Simulation summary

compound	symmetry	system	functional	remark	v_F (Fermi-surface average) [×10⁵ m/s]
trigonal SrGa₂H₂	P-3m1, No. 164	r2SCAN-relaxed structure	r²SCAN + SOC	its Fermi surface is small, so slight doping could change this greatly	5.32
rhombohedral La₂TeI₂	R-3m, No. 166	r2SCAN-relaxed structure	HSE06 hybrid DFT	without dispersion, so weakly bound layers or chains may lie too far apart	5.74
SrPt2Cd4	P42/mnm	r2SCAN structure	r2SCAN meta-GGA	-	8.98
1T'-tantalum ditelluride	-	crystal structure from r²SCAN, cell edges b, c, a in order of increasing length	r2SCAN meta-GGA	without dispersion, so weakly bound layers or chains may lie too far apart	3.96
moncheite (platinum ditelluride)	-	r2SCAN-relaxed structure	LAK	without dispersion, so weakly bound layers or chains may lie too far apart	5.94
MnP-type RhSb	-	DFT-r2SCAN optimised structure, b_0 < a_0 < c_0	LAK	-	5.67
tetragonal PtPb₂	I4/mcm, No. 140	r2SCAN-relaxed structure	LAK	-	7.90
orthorhombic Ru₃Al₂B₂	Cmmm, No. 65	DFT-r2SCAN optimised structure, c_0 < a_0 < b_0	LAK	-	5.02
orthorhombic Ag₃Sb	Pmmn, No. 59	DFT-r2SCAN optimised structure, a_0 < c_0 < b_0	LAK	-	6.20
RuSb	Pnma	r2SCAN structure, axes b < a < c	r²SCAN + SOC	-	3.49
hexagonal HfBe₅	P6/mmm, No. 191	r2SCAN-relaxed structure	r²SCAN + SOC	-	5.39
KAu4In6	P-6m2	r2SCAN structure	DFT (PBEsol)	-	9.00